substrate-free ZrO2 film 6 cation layers thick, cut parallel to the (001) plane of the monoclinic P21/c crystal, with 2 × (O added as a peroxide) on each face per 27 Å² cell / one-shot HSE06 on r2SCAN+rVV10 orbitals and geometries (remark: this method missed its lab check; the k-mesh can miss a band edge) / ionisation energy I from bulk Ev (mean of top and bottom faces) 9.54 eV
unsupported 6-cation-layer HfO2 (100) slab cleaved from the antipolar Pbca phase, indexed on a 10.0 × 5.2 × 5.0 Å cell, with 1 × (O replaced by 2 Cl) on each face per 26 Å² cell / HSE06 on r2SCAN+rVV10 geometries (remark: not checked against measurements; the k-mesh can miss a band edge) / mean ionization potential (IP) of the top and bottom surfaces 8.32 eV / mean of the top- and bottom-surface EAs 3.79 eV / calculated VBM–CBM gap (counting any surface states) 4.53 eV
unsupported (001) nanosheet comprising 4 cationic layers of t-Hf0.5Zr0.5O2 (P42/nmc), indexed on a 3.6 × 3.6 × 5.2 Å cell, Hf and Zr in alternate planes, with 2 × (O replaced by 2 F) on each face per 26 Å² cell / r2SCAN+rVV10 (remark: not checked against measurements; the film left that phase as it relaxed, and what it became depends on the search; the k-mesh can miss a band edge) / mean ionization potential (IP) of the top and bottom surfaces 8.60 eV / mean of the top- and bottom-surface EAs 3.75 eV / calculated VBM–CBM gap (counting any surface states) 4.85 eV